PET-MAD corrected by r2SCAN, by classical dynamics gives PbLaSnF7 in Cm (element: F, temperature: 800, vacancies: 0) a log10 of F's tracer diffusion coefficient (or its upper limit) at 800 K in the perfect crystal, in dynamics under a potential corrected by DFT of -4.99 cm²/s, a log ionic conductivity of F (or its upper limit) at 800 K in the perfect crystal of 0.32 log₁₀ of S/cm and an activation energy of F's diffusion in the perfect crystal, in dynamics under a potential corrected by DFT of 0.29 eV.
PET-MAD corrected by r2SCAN, by classical dynamics gives hexagonal cesium tetrafluoroaluminate in #189 (remark: an upper limit) a log10 of F's tracer diffusion coefficient (or its upper limit) at 800 K in the perfect crystal, in dynamics under a potential corrected by DFT of -8.49 cm²/s and a log ionic conductivity of F (or its upper limit) at 800 K in the perfect crystal of -3.53 log₁₀ of S/cm.
PET-MAD corrected by r2SCAN, by classical dynamics gives KPbBiF6 in Imm2 (element: F, temperature: 800, vacancies: 0) a log10 of F's tracer diffusion coefficient (or its upper limit) at 800 K in the perfect crystal, in dynamics under a potential corrected by DFT of -4.92 cm²/s, a log ionic conductivity of F (or its upper limit) at 800 K in the perfect crystal of 0.11 log₁₀ of S/cm and an activation energy of F's diffusion in the perfect crystal, in dynamics under a potential corrected by DFT of 0.27 eV.
PET-MAD corrected by r2SCAN, by classical dynamics gives tetragonal KBiF4 in #141 (element: F, temperature: 800, vacancies: 0) a log10 of F's tracer diffusion coefficient (or its upper limit) at 800 K in the perfect crystal, in dynamics under a potential corrected by DFT of -4.77 cm²/s, a log ionic conductivity of F (or its upper limit) at 800 K in the perfect crystal of 0.41 log₁₀ of S/cm and an activation energy of F's diffusion in the perfect crystal, in dynamics under a potential corrected by DFT of 0.21 eV.
PET-MAD corrected by r2SCAN, by classical dynamics gives tetragonal PbCdF4 in #123 (element: F, temperature: 800, vacancies: 0) a log10 of F's tracer diffusion coefficient (or its upper limit) at 800 K in the perfect crystal, in dynamics under a potential corrected by DFT of -5.01 cm²/s, a log ionic conductivity of F (or its upper limit) at 800 K in the perfect crystal of 0.18 log₁₀ of S/cm and an activation energy of F's diffusion in the perfect crystal, in dynamics under a potential corrected by DFT of 0.27 eV.
PET-MAD corrected by r2SCAN, by classical dynamics gives monoclinic RaPaF7 in #11 (element: F, temperature: 800, vacancies: 0) a log10 of F's tracer diffusion coefficient (or its upper limit) at 800 K in the perfect crystal, in dynamics under a potential corrected by DFT of -5.38 cm²/s.
PET-MAD corrected by r2SCAN, by classical dynamics gives monoclinic Tl2Sr3Pb2F12 in #12 (element: F, temperature: 800, vacancies: 0) a log10 of F's tracer diffusion coefficient (or its upper limit) at 800 K in the perfect crystal, in dynamics under a potential corrected by DFT of -5.90 cm²/s and a log ionic conductivity of F (or its upper limit) at 800 K in the perfect crystal of -0.86 log₁₀ of S/cm.